{"formula": "cubic ordered CdTe0.875Se0.125", "sg": "F-43m", "case": "In_Cd", "xc": "a hydrogen-like model (on r2SCAN+rVV10's band mass)", "remark": "a hydrogen-like estimate", "donor ionisation energy E_C − E_D calculated with HSE06 [eV]": 0.01, "deepest defect level from the nearest band edge (HSE06) [eV]": 0.01}
{"formula": "tetragonal In2S4Te", "sg": "I4/m", "xc": "r2SCAN", "D_calc [g/cc]": 4.31, "energy above the convex hull of competing phases [meV per atom]": 47, "cohesive energy per atom [eV per atom]": 3.20}
{"formula": "orthorhombic CuSn2Sr", "sg": "Cmcm", "xc": "r2SCAN+rVV10", "elongation of the equilibrium morphology": 1.16, "equilibrium morphology flatness": 1.108, "Wulff-averaged surface energy [J/m2]": 0.82, "E_f of a 5 nm nanoparticle [eV per atom]": -0.329, "degree of sphericity of the equilibrium crystal habit": 0.94}
{"formula": "rhombohedral Bi7Cd16LuO48Sb8", "sg": "R3", "xc": "r2SCANh", "formation energy from the elements [eV per atom]": -1.47}
{"formula": "orthorhombic FO4PSn", "sg": "Pnma", "xc": "r2SCAN", "rigidity modulus [GPa]": 42, "elastic modulus [GPa]": 105}
{"formula": "trigonal As4GeTe7", "sg": "P-3m1", "xc": "r2SCAN", "rigidity modulus [GPa]": 18, "elastic modulus [GPa]": 45}
{"formula": "Rb6Co2O7", "sg": "P21/c", "xc": "r2SCAN+U", "remark": "with most of the surface rearranged", "elongation of the equilibrium morphology": 1.032, "equilibrium morphology flatness": 1.35, "dominant facet family's share of the equilibrium crystal shape (ECS) area [%]": 30, "Wulff-averaged surface energy [J/m2]": 0.38, "E_f of a 5 nm nanoparticle [eV per atom]": -1.359, "degree of sphericity of the equilibrium crystal habit": 0.91}
{"formula": "KHgSb", "sg": "P63/mmc", "xc": "r2SCAN", "D_calc [g/cc]": 5.78, "energy above the convex hull of competing phases [meV per atom]": -56, "cohesive energy per atom [eV per atom]": 1.75, "electronic DOS g(E_F) [per eV per atom]": 0.03}
{"formula": "orthorhombic As2K2Si", "sg": "Ibam", "xc": "r2SCAN+rVV10", "hydrogenic donor binding energy [meV]": 198.4, "hydrogenic donor radius [Å]": 4.3, "static permittivity ε_s in the screened Coulomb potential of a point charge": 8.9}
{"formula": "cubic In4Se4Sn", "sg": "Pa-3", "case": "Pd_i", "xc": "the study of a defect (r2SCAN, against HSE06's band edges)", "E_form (mid-gap Fermi level, growth conditions favoring the defect) [eV]": 1.50, "interstitial formation energy at mid-gap (elemental reference) [eV]": 0.57}
{"formula": "AlSbO3", "sg": "R-3", "xc": "HSE06", "computed minimum direct energy gap [eV]": 4.67, "bandgap calculated with spin–orbit coupling (SOC) [eV]": 3.85}
{"formula": "Ga4SnAs2S", "sg": "I-42m", "case": "(102) surface", "xc": "r2SCAN+rVV10", "valence band maximum below the vacuum level [eV]": 5.13}